Calculated properties

compound	space group	case	theory	remark	result
theta-Al2O3	-	Si_Al, charge 0, spin 1/2, on the Al site with 4 O at a mean 1.77 Å, about C1 symmetry, nucleus: Al with 6 O at 1.86 to 2.00 Å, 3.29 Å from the atom with the most spin	DD-PBE0 on HSE06 geometries	this charge is never the stable one; the isotropic part lacks core polarization	isotropic ²⁷Al HFCC 43.7 MHz; ²⁷Al anisotropic hyperfine constant b (A∥ = a + 2b) 2.21 MHz
CaAg2	Imma	-	HSE06	not checked against measurements	ρ₀λ product along a (constant mean free path approximation) 11.7 ×10⁻¹⁶ Ω m²; ρ₀λ product along b (constant mean free path approximation) 18.4 ×10⁻¹⁶ Ω m²; ρλ along the c axis at constant λ 15.7 ×10⁻¹⁶ Ω m²; directionally averaged resistivity–mean free path product, constant-λ approximation 14.7 ×10⁻¹⁶ Ω m²
Si2CN4	Aea2	Fe_C	r2SCAN with HSE06 band edges	this method missed its lab check on levels	no-phonon line energy for hole trapping by the defect in charge state -1 3.24 eV; reorganisation energy λ for hole capture by a centre of charge -1 0.78 eV; avg. phonon energy (h⁺ capture at q = -1) 102 meV; Huang–Rhys factor (lower bound) for hole capture in the -1 charge state 7.6; ΔEb (classical, nonradiative hole capture, q = -1) 1.95 eV; FWHM at 300 K of the luminescence from hole capture by a centre of charge -1 0.68 eV
tetragonal P42/nmc HfO2 with Y and Mo substituting 6.25% and 3.12% of the cations, respectively	-	0 GPa, Hf29Y2MoO64 quasirandom supercell, single configuration	HSE06 on r2SCAN+rVV10 geometries	the same calculation in r2SCAN+rVV10 missed its lab check	energy above the polar orthorhombic phase (Pca2_1) 34.3 meV per formula unit
In-Ga-O in the amorphous phase (In:Ga at. ratio 1:2)	-	O atom (bonded to 1 In and 2 Ga; 3.89 Å from the defect) at interstitial H (charge -1; as a hydroxyl; nearest metals Ga at 2.5 Å, In at 2.7 Å, Ga at 3.1 Å, In at 3.2 Å and Ga at 3.2 Å)	HSE06 on r2SCAN geometries	such values missed their lab check; a learned potential made the glass; the structure isn't a minimum in HSE06; metals trap two of the electrons, and in HSE06 such forms are almost never as stable as charge +1; includes a lasting rearrangement of the glass	NQCC C_Q for ¹⁷O 3.18 MHz
2H-AlN	-	As_N, M_tot = 1 μ_B at q = +1, M_tot = 0 μ_B at q = 0	HSE06	such energies were too low in their lab check	vertical emission energy for radiative capture of an electron by the defect in charge state +1 3.50 eV; vertical defect-to-conduction-band transition energy, initial charge 0 5.07 eV; photon energy of vertical emission on hole capture at charge 0, if radiative 0.52 eV; vertical absorption energy for exciting a valence band electron to the defect at charge +1 2.09 eV
CH2CH2OH on Ir(111) at an initial Cp coverage of 1.9 nm⁻²	-	slab area 1.61 × 10⁻¹⁴ cm² per cell	optB88-vdW//rev-vdW-DF2	the same calculation in rev-vdW-DF2 missed its lab check on clean surfaces; the layer has a lower arrangement that the search missed; the clean surface's cell may differ in width	shift in adsorption energy vs. the clean surface (positive if weaker) 0.18 eV
α-cristobalite SiO2(101) with 4.9 single silanols per nm², after adding 2.5 HF per nm²	-	one impact of a neutral 25 eV Ar atom, incident along the normal, aimed at a point 0.1 Å from the highest Si atom, on a line that passes 0.65 Å from F 0.4 Å above the top and 0.10 Å from Si 1.1 Å below the top, slab at 0 K, depths below the host's highest atom, negative above it	r2SCAN molecular dynamics	the total energy wasn't well conserved; one trajectory, not a mean	Ek(slab) after 562.6 fs 2.71 eV